First-principles data

Tl2Ga2SeTeS2 [Pma2] by PET-OMAD-S (machine-learned potential) -> heat of formation -0.50 eV per atom